GaAl3P4 (P-43m)
functional: r2SCAN
formation energy: -0.69 eV/atom

β-MoTe2(001) on tetragonal ZnF2(100)
functional: r²SCAN+rVV10
shortest distance across: 3.03 Å
interface dipole: -0.499 eV

tetragonal MoB(001) on half-Heusler TaRuSb(100)
functional: r²SCAN+rVV10
shortest distance across: 2.15 Å
interface dipole: 0.589 eV

R-3m PtCoO2(0001) on F-43m GaP(111)A, fit 2
functional: r²SCAN+rVV10 with HSE06 band edges
remark: this method failed a lab check: a barrier's change between two metals on one substrate
electron barrier: 1.04 eV
hole barrier: 1.17 eV